Calculated properties

A Zr atom occupying a Ta lattice site (ZrTa) in ordered Ta0.5Nb0.5Ru [P4/mmm] (1 in 8) was studied in GGA-PBEsol, where its lattice constant a equals 3.049 Å, its lattice constant c equals 6.717 Å, its mean distance from the doped site to its 8 nearest neighbours equals 2.718 Å and its change in volume per atom equals 0.360 %. Within HSE06@PBE, Y2SSe2 (11-20) [P-6m2] (8.8 Å film) is found to have an electron affinity of 2.79 eV. Within r2SCAN meta-GGA, ZnMgSSe (11-20) [P3m1] (12.1 Å film) is found to have an electron affinity of 3.29 eV. A Ti atom occupying a Hf lattice site (TiHf) in MoHfCN [P3m1] (1 in 9) was studied in GGA-PBEsol, where its density of states within about 0.4 eV of the Fermi level equals 0.379 states/eV per atom. The (101) face of khatyrkite (CuAl2) (7.5 Å film) was studied in GGA-PBEsol, where its density of states within about 0.2 eV of the Fermi level equals 0.365 states/eV per atom. Within rev-vdW-DF2, ZrGe3Si2N8 [R-3m] is found to have a computed widest gap near the Fermi level of 1.183 eV and a computed gap between filled and empty levels of 1.183 eV. In experiments on the (001) surface of Mo (Im-3m), the work function is 4.4 eV (single crystal, (001) face). Within DFT-LDA, molybdenum (001) [Im-3m] (11.1 Å film) is found to have a work function of 4.23 eV. A Sb atom occupying a Si lattice site (SbSi) (site 1 of 3) in ordered Sn0.25Si0.75O2 [Pmmm] (1 in 9) was studied in MACE-MPA-0 (machine-learned potential), where its substitution energy equals 4.98 eV. Within PET-OMAD-S+D3(BJ) (machine-learned potential), CsCl-type cesium bromide (110) [Pm-3m] (18.0 Å film) is found to have a surface energy of 0.31 J/m². L11 CuNi (10-10) (5.0 Å film) was studied in PW91, where its net moment equals 0.19 μB per atom. Within revPBE, V2Nb2CN3 (010) [Cm] (6.1 Å film) is found to have a density of states within about 0.2 eV of the Fermi level of 0.553 states/eV per atom. gold(III) oxide (010) [Fdd2] (12.8 Å film) was studied in GGA-PBEsol, where its electron affinity equals 6.32 eV. Neutral interstitial O (O_i) in Si2CGe [R3m] (28-atom cell) was studied in GGA-PBEsol, where its density of states within about 0.4 eV of the Fermi level equals 0.147 states/eV per atom. The (100) surface of MoOS [Cmmm] (6.9 Å film) was studied in GGA-PBE, where its mean distance to the nearest neighbour equals 2.030 Å, its distance between the film's outermost nuclei equals 6.528 Å and its shortest distance between two atoms equals 1.850 Å. ordered Ge0.5Si0.5O2 [Cmmm] was studied in HSE06 hybrid DFT, where its computed band gap equals 4.57 eV. When Ga (Cmce) is measured, the mean surface energy is 0.77 J/m² (293 K). Within DFT-LDA, the (010) surface of Ga [Cmce] (11.5 Å film) (remark: doubtful: it includes the strain energy of another functional's geometry) is found to have a surface energy of 1.15 J/m².